Relaxed structures from a DFT study of Li on Al's site in GaAl3P4 (P-43m)

They can include metastable forms and reference structures, such as a clean host or a free molecule. Learned potentials proposed many of the starting structures, and made any amorphous part.

A periodic cell (Al17Ga6LiP24, charge +2), relaxed in DD-RSH-CAM:
48
Lattice="-5.4726 -5.4726 5.4726 -5.4726 5.4726 5.4726 -5.4726 0 -10.9453" pbc="T T T"
P -6.764 1.452 -6.93
Al -8.274 -2.758 -5.581
Al -8.279 2.811 -5.582
Ga -5.554 -0.062 -5.401
P -9.643 1.406 -4.158
P -6.95 -1.415 -4.145
P -9.637 -4.05 -4.038
P -11.004 -2.67 -2.828
Al -5.514 -2.713 -2.775
Al -8.283 0.008 -2.81
Al -5.524 2.749 -2.757
Al -11.034 2.783 -2.785
Al -2.754 0.127 -2.69
P -12.44 1.291 -1.572
P -9.648 -1.453 -1.452
P -6.938 -4.053 -1.417
P -4.165 -1.293 -1.425
P -6.943 1.398 -1.415
P -9.626 4.144 -1.418
Li -9.603 -4.098 -1.343
Ga -11.05 0.033 -0.128
Ga -5.472 0.124 -0.042
Al -8.26 2.797 -0.011
Al -8.137 -2.62 0.073
P -9.6 -4.049 1.331
P -12.332 -1.388 1.267
P -1.426 -1.319 1.311
P -9.666 1.388 1.272
P -6.825 -1.237 1.382
P -4.111 1.528 1.354
P -6.924 4.184 1.381
Al -13.635 -0.067 2.644
Al -2.764 0.089 2.64
Al -5.518 -2.694 2.732
Al -8.333 0.04 2.684
Al -5.544 2.807 2.728
P -7 1.446 4.047
P -9.665 -1.318 4.073
P -4.137 -1.298 4.067
P -6.94 -3.872 4.21
Ga -5.513 0.171 5.299
Ga -5.564 -5.377 5.419
Ga -11.037 0.051 5.436
Al -8.324 2.815 5.452
Al -8.218 -2.338 5.657
P -9.666 1.422 6.795
Al -8.238 -0.158 7.83
P -9.612 -1.267 9.492

A periodic cell (Al17Ga6LiP24, charge +1, net moment 3 μB), relaxed in DD-RSH-CAM:
48
Lattice="-5.4726 -5.4726 5.4726 -5.4726 5.4726 5.4726 -5.4726 0 -10.9453" pbc="T T T"
P -6.984 1.237 -6.702
Al -8.183 -2.699 -5.5
Ga -10.93 0.021 -5.483
Ga -5.42 -0.024 -5.44
Al -8.243 2.777 -5.433
P -9.466 -4.195 -4.204
P -6.848 -1.372 -4.085
P -9.586 1.378 -4.087
Li -10.982 -2.828 -2.715
Al -8.199 0.023 -2.746
Al -2.737 -0.006 -2.74
Al -10.949 2.751 -2.734
P -6.834 -4.094 -1.364
P -4.098 -1.37 -1.372
P -12.312 1.38 -1.379
P -6.84 1.384 -1.372
P -9.564 4.094 -1.37
P -9.527 -1.317 -1.332
Al -8.202 -2.746 0.002
Ga -10.955 0.017 0
Ga -5.478 -0.002 -0.011
Ga -0.042 -0.01 -0.024
Al -8.202 2.734 0.003
P -9.564 -4.092 1.38
P -12.301 -1.368 1.375
P -6.847 -1.361 1.37
P -9.566 1.379 1.377
P -4.108 1.377 1.361
P -6.844 4.103 1.37
Al -10.934 -2.736 2.743
Al -5.486 -2.739 2.726
Al -8.205 0.005 2.733
Al -2.769 -0.024 2.691
Al -10.937 2.734 2.746
Al -5.477 2.737 2.723
Al -13.654 -0.013 2.774
P -6.854 -4.097 4.09
P -9.568 -1.36 4.095
P -4.118 -1.374 4.098
P -6.848 1.383 4.093
Al -8.215 -2.748 5.461
Ga -10.94 -0.004 5.476
Al -8.215 2.732 5.468
P -6.899 -1.302 6.788
P -9.58 1.382 6.841
P -6.85 4.094 6.837
Al -8.222 0.026 8.222
P -9.573 -1.371 9.563

A periodic cell (Al17Ga6LiP24, net moment 2 μB), relaxed in DD-RSH-CAM:
48
Lattice="-5.4726 -5.4726 5.4726 -5.4726 5.4726 5.4726 -5.4726 0 -10.9453" pbc="T T T"
P -6.844 -1.363 -9.564
Al -8.186 0.015 -8.176
P -9.557 -1.396 -6.849
P -6.872 1.407 -6.843
Al -8.206 -2.777 -5.467
Ga -10.898 -0.004 -5.497
Ga -5.505 0.021 -5.515
Al -8.215 2.705 -5.478
Ga -10.911 -5.45 -5.433
P -9.556 -4.065 -4.098
P -6.833 -1.391 -4.119
P -4.104 1.344 -4.103
P -9.587 1.37 -4.089
Al -8.166 0.015 -2.788
Li -10.938 -2.722 -2.749
Al -5.48 -2.735 -2.727
Al -2.737 -0.019 -2.736
Al -10.947 2.744 -2.736
P -4.096 -1.389 -1.365
P -12.306 1.369 -1.388
P -6.835 1.373 -1.376
P -9.575 4.109 -1.383
P -9.429 -1.249 -1.239
Al -8.177 -2.794 0.03
Ga -10.994 0.005 0.028
Ga -5.473 -0.013 -0.001
Al -8.221 2.737 -0.019
P -12.333 -1.394 1.379
P -6.841 -1.379 1.383
P -4.107 1.348 1.383
P -9.571 1.375 1.379
P -6.851 4.084 1.366
Al -10.938 -2.745 2.716
Al -13.708 0.016 2.699
Al -8.21 -0.007 2.736
Al -5.471 2.732 2.729
Al -5.483 -2.742 2.758
P -6.844 -4.127 4.103
P -9.579 -1.38 4.088
P -12.315 1.349 4.09
P -6.852 1.37 4.101
P -4.118 4.081 4.116
Al -8.244 -2.793 5.444
Ga -10.948 -0.012 5.471
Al -8.2 2.737 5.494
P -6.992 -1.259 6.724
P -9.589 1.376 6.849
Al -8.257 0.016 8.255

A periodic cell (Al17Ga6LiP24, charge -1, net moment 1 μB), relaxed in DD-RSH-CAM with forces of up to 0.12 eV/Å left:
48
Lattice="-5.4726 -5.4726 5.4726 -5.4726 5.4726 5.4726 -5.4726 0 -10.9453" pbc="T T T"
P -6.856 -1.357 -9.557
Al -8.206 0.017 -8.153
P -6.856 1.368 -6.833
Ga -10.945 -5.465 -5.461
Al -8.182 -2.732 -5.495
Ga -5.529 0.012 -5.485
Al -8.215 2.676 -5.488
P -9.465 -4.145 -4.15
P -6.835 -1.395 -4.083
P -9.6 1.359 -4.094
P -4.102 1.356 -4.11
Li -10.983 -2.752 -2.752
Al -8.205 -0.001 -2.745
Al -2.739 -0.001 -2.736
Al -10.944 2.737 -2.742
P -15.032 -1.375 -1.379
P -9.487 -1.373 -1.355
P -4.099 -1.379 -1.368
P -12.314 1.355 -1.404
P -6.838 1.38 -1.381
P -9.587 4.108 -1.366
Al -8.193 -2.742 0.013
Ga -10.946 -0.046 -0.047
Ga -5.47 0.009 0.006
Al -8.219 2.734 -0.014
P -12.323 -1.4 1.348
P -6.834 -1.373 1.387
P -9.583 1.359 1.355
P -4.085 1.371 1.373
P -6.852 4.099 1.363
Al -10.94 -2.74 2.716
Al -13.66 -0.024 2.741
Al -8.208 0.009 2.731
Al -10.945 2.72 2.743
Al -5.465 2.744 2.723
Al -5.479 -2.75 2.754
P -6.864 -4.102 4.115
P -9.582 -1.373 4.072
P -4.123 -1.385 4.106
P -12.311 1.358 4.11
P -6.843 1.393 4.079
Al -8.209 -2.691 5.483
Ga -10.934 -0.007 5.47
Ga -5.524 -0.02 5.484
Al -8.199 2.738 5.479
P -6.854 -1.38 6.825
P -9.583 1.384 6.845
Al -8.195 -0.025 8.154

A periodic cell (Al17Ga6LiP24, charge -2), relaxed in DD-RSH-CAM:
48
Lattice="-5.4726 -5.4726 5.4726 -5.4726 5.4726 5.4726 -5.4726 0 -10.9453" pbc="T T T"
P -6.842 -1.358 -9.571
Al -8.199 -0.001 -8.149
P -9.581 -1.395 -6.819
P -6.852 1.358 -6.847
Ga -5.542 -0.001 -5.486
Al -8.198 2.674 -5.495
Al -8.224 -2.799 -5.449
P -9.572 -4.112 -4.095
P -6.867 -1.393 -4.075
P -9.584 1.365 -4.089
P -4.098 1.357 -4.122
Li -10.95 -2.732 -2.737
Al -5.496 -2.735 -2.714
Al -8.231 -0.012 -2.692
Al -2.739 0.011 -2.736
Al -10.946 2.733 -2.736
P -6.876 -4.106 -1.367
P -9.564 -1.366 -1.368
P -4.102 -1.368 -1.363
P -12.309 1.365 -1.385
P -6.826 1.394 -1.379
P -9.576 4.115 -1.374
Al -8.233 -2.686 -0.013
Ga -16.349 0.001 0.013
Ga -10.906 -0.019 -0.025
Ga -5.474 0.014 0.013
Al -8.22 2.741 -0.01
P -12.311 -1.394 1.346
P -6.838 -1.373 1.395
P -9.584 1.398 1.391
P -4.072 1.367 1.367
P -6.848 4.105 1.364
Al -10.936 -2.734 2.703
Al -13.695 0 2.676
Al -8.209 0.02 2.736
Al -5.454 2.737 2.713
Al -5.484 -2.736 2.77
P -6.851 -4.117 4.122
P -9.582 -1.371 4.078
P -6.838 1.4 4.083
P -4.083 4.078 4.074
Al -8.186 -2.685 5.486
Ga -10.947 0.012 5.459
Ga -5.513 -0.019 5.495
Al -8.201 2.743 5.486
P -6.856 -1.364 6.839
P -9.595 1.392 6.852
Al -8.189 -0.013 8.165

A periodic cell (Al17Ga6LiP24, charge -1, net moment 1 μB), relaxed in DD-RSH-CAM:
48
Lattice="-5.4726 -5.4726 5.4726 -5.4726 5.4726 5.4726 -5.4726 0 -10.9453" pbc="T T T"
Al -8.215 0.017 -8.157
P -6.851 1.352 -6.846
Al -8.175 -2.691 -5.499
Ga -5.531 0.019 -5.472
Al -8.201 2.676 -5.489
P -9.432 -4.237 -4.235
P -6.847 -1.373 -4.062
P -9.586 1.369 -4.086
Li -10.987 -2.71 -2.702
Al -5.481 -2.743 -2.722
Al -8.223 0.004 -2.695
Al -2.757 0.008 -2.739
Al -10.947 2.732 -2.736
P -15.027 -1.377 -1.378
P -9.532 -1.383 -1.38
P -4.111 -1.368 -1.363
P -12.314 1.357 -1.379
P -6.834 1.398 -1.37
P -6.852 -4.092 -1.346
P -9.595 4.1 -1.348
Al -8.222 -2.693 0.008
Ga -10.903 -0.034 -0.036
Ga -5.479 0.016 0.015
Al -8.216 2.738 0.007
P -12.323 -1.379 1.345
P -9.582 -4.095 1.365
P -6.837 -1.368 1.399
P -1.398 -1.373 1.394
P -9.584 1.378 1.38
P -4.092 1.381 1.379
P -6.852 4.111 1.374
Al -10.948 -2.724 2.723
Al -8.209 0.017 2.741
Al -5.47 2.748 2.728
Al -5.48 -2.741 2.756
Al -13.655 -0.038 2.782
P -6.877 -4.095 4.105
P -9.585 -1.363 4.082
P -4.13 -1.372 4.11
P -6.845 1.4 4.09
Ga -5.523 5.441 5.449
Al -8.212 -2.687 5.488
Ga -10.942 0.004 5.475
Ga -5.519 -0.002 5.496
Al -8.217 2.738 5.478
P -6.846 -1.38 6.822
P -9.584 1.381 6.856
Al -8.184 -0.022 8.163

A periodic cell (Al17Ga6LiP24), relaxed in DD-RSH-CAM:
48
Lattice="-5.4726 -5.4726 5.4726 -5.4726 5.4726 5.4726 -5.4726 0 -10.9453" pbc="T T T"
P -6.838 -1.338 -9.562
P -9.559 -1.364 -6.842
P -6.955 1.378 -6.737
Al -8.145 -2.725 -5.52
Ga -5.465 0.041 -5.473
Al -8.273 2.762 -5.427
P -9.468 -4.09 -4.197
P -6.831 -1.368 -4.101
P -9.609 1.341 -4.07
Li -10.949 -2.828 -2.747
Al -8.225 -0.038 -2.727
Al -2.738 -0.009 -2.732
Al -5.495 2.728 -2.747
Al -10.945 2.761 -2.737
P -6.828 -4.087 -1.354
P -4.099 -1.38 -1.363
P -12.282 1.341 -1.409
P -6.864 1.364 -1.38
P -9.576 4.133 -1.385
P -9.513 -1.415 -1.313
Al -8.174 -2.736 0.041
Ga -10.93 -0.046 -0.022
Ga -5.482 0 -0.004
Al -8.219 2.746 -0.017
P -9.564 -4.096 1.389
P -12.331 -1.363 1.376
P -6.822 -1.369 1.4
P -9.568 1.369 1.362
P -4.12 1.385 1.359
P -6.852 4.097 1.367
Al -5.453 -2.737 2.748
Al -13.672 0.047 2.743
Al -8.212 -0.003 2.736
Al -2.744 0.044 2.729
Al -10.935 2.735 2.737
Al -5.489 2.735 2.738
P -6.856 -4.091 4.085
P -9.6 -1.372 4.073
P -6.854 1.367 4.111
P -4.118 4.108 4.096
Al -8.247 -2.734 5.435
Ga -5.478 -5.425 5.472
Ga -10.938 -0.001 5.476
Ga -5.493 -0.048 5.493
Al -8.2 2.747 5.491
P -6.913 -1.414 6.791
P -9.562 1.371 6.852
Al -8.198 -0.032 8.189

A periodic cell (Al17Ga6LiP24), relaxed in DD-RSH-CAM with forces of up to 0.14 eV/Å left:
48
Lattice="-5.4726 -5.4726 5.4726 -5.4726 5.4726 5.4726 -5.4726 0 -10.9453" pbc="T T T"
P -7.023 1.223 -6.656
Al -8.161 -2.7 -5.509
Ga -5.402 -0.006 -5.436
Al -8.275 2.782 -5.413
P -9.443 -4.169 -4.195
P -6.827 -1.366 -4.089
P -9.604 1.349 -4.073
Li -11.012 -2.804 -2.746
Al -8.221 -0.022 -2.713
Al -2.726 0.005 -2.74
Al -10.954 2.744 -2.729
P -6.816 -4.079 -1.358
P -9.542 -1.446 -1.401
P -4.091 -1.359 -1.374
P -12.308 1.353 -1.391
P -6.841 1.381 -1.391
P -9.561 4.109 -1.384
Ga -10.895 -0.039 -0.068
Al -8.178 -2.695 -0.004
Ga -5.479 0.012 -0.007
Ga -0.052 0.029 -0.008
Al -8.194 2.74 -0.012
P -12.301 -1.354 1.35
P -9.566 1.374 1.345
P -9.536 -4.074 1.373
P -6.826 -1.358 1.392
P -1.384 -1.359 1.384
P -4.116 1.405 1.358
P -6.838 4.108 1.364
Al -10.947 -2.734 2.717
Al -5.473 -2.735 2.746
Al -8.21 0.015 2.727
Al -2.801 -0.008 2.703
Al -10.917 2.732 2.733
Al -5.49 2.743 2.749
Al -13.628 0.009 2.765
P -6.873 -4.072 4.099
P -9.588 -1.363 4.064
P -4.127 -1.364 4.124
P -6.854 1.381 4.107
Al -8.227 -2.676 5.469
Ga -10.925 0.006 5.469
Ga -5.545 -0.031 5.518
Al -8.218 2.742 5.474
P -6.867 -1.424 6.859
P -9.575 1.385 6.854
Al -8.193 -0.018 8.162
P -9.581 -1.348 9.574

A periodic cell (Al17Ga6LiP24, charge +2), relaxed in HSE06:
48
Lattice="-5.4726 -5.4726 5.4726 -5.4726 5.4726 5.4726 -5.4726 0 -10.9453" pbc="T T T"
P -6.763 1.461 -6.939
Al -8.256 -2.771 -5.587
Al -8.26 2.841 -5.584
Ga -5.551 -0.055 -5.413
P -6.934 -1.412 -4.159
P -9.607 1.424 -4.162
P -9.635 -4.056 -4.047
P -10.992 -2.668 -2.831
Al -5.512 -2.715 -2.774
Al -8.27 -0.002 -2.814
Al -11.042 2.772 -2.789
Al -2.76 0.136 -2.67
Al -5.527 2.751 -2.748
P -12.447 1.262 -1.591
P -6.943 -4.053 -1.416
P -9.644 -1.448 -1.449
P -4.168 -1.3 -1.413
P -6.944 1.391 -1.409
P -9.632 4.137 -1.422
Li -9.594 -4.109 -1.341
Ga -11.044 0.044 -0.134
Ga -5.486 0.108 -0.039
Al -8.262 2.797 -0.006
Al -8.145 -2.626 0.078
P -9.609 -4.053 1.336
P -12.313 -1.372 1.267
P -1.418 -1.32 1.304
P -9.662 1.382 1.277
P -6.836 -1.243 1.382
P -4.149 1.505 1.361
P -6.932 4.2 1.379
Al -13.635 -0.07 2.641
Al -2.752 0.091 2.618
Al -5.54 -2.697 2.74
Al -8.337 0.025 2.696
Al -5.568 2.812 2.728
P -4.105 -1.308 4.041
P -9.678 -1.318 4.088
P -6.997 1.431 4.065
P -6.959 -3.852 4.243
Ga -5.358 0.271 5.19
Ga -5.576 -5.368 5.417
Ga -11.043 0.062 5.435
Al -8.331 2.805 5.471
Al -8.263 -2.314 5.731
P -9.684 1.417 6.81
Al -8.28 -0.228 7.804
P -9.642 -1.268 9.509

A periodic cell (Al17Ga6LiP24, charge +2), relaxed in DD-RSH-CAM with forces of up to 0.10 eV/Å left:
48
Lattice="-5.4726 -5.4726 5.4726 -5.4726 5.4726 5.4726 -5.4726 0 -10.9453" pbc="T T T"
P -6.754 1.469 -6.946
Al -8.258 -2.771 -5.581
Al -8.265 2.833 -5.592
Ga -5.553 -0.057 -5.413
P -6.938 -1.416 -4.152
P -9.608 1.426 -4.151
P -9.638 -4.059 -4.046
P -10.988 -2.659 -2.84
Al -5.512 -2.716 -2.772
Al -8.275 -0.006 -2.81
Al -5.529 2.749 -2.752
Al -11.044 2.776 -2.784
Al -2.76 0.136 -2.679
P -12.453 1.269 -1.592
P -6.944 -4.053 -1.415
P -9.651 -1.45 -1.443
P -4.163 -1.3 -1.419
P -6.947 1.393 -1.412
P -9.626 4.14 -1.426
Li -9.591 -4.104 -1.346
Ga -11.05 0.047 -0.131
Ga -5.482 0.11 -0.039
Al -8.262 2.8 -0.007
Al -8.144 -2.623 0.076
P -9.608 -4.049 1.332
P -12.322 -1.382 1.264
P -1.427 -1.321 1.31
P -9.659 1.387 1.278
P -6.838 -1.24 1.386
P -4.137 1.514 1.358
P -6.928 4.191 1.386
Al -13.633 -0.068 2.638
Al -2.754 0.097 2.626
Al -5.54 -2.698 2.738
Al -8.342 0.024 2.696
Al -5.561 2.806 2.733
P -4.105 -1.315 4.041
P -9.675 -1.328 4.088
P -7.007 1.434 4.062
P -6.963 -3.855 4.235
Ga -5.377 0.256 5.207
Ga -5.578 -5.372 5.416
Ga -11.04 0.06 5.439
Al -8.335 2.805 5.472
Al -8.248 -2.314 5.721
P -9.677 1.417 6.817
Al -8.264 -0.222 7.803
P -9.633 -1.264 9.5
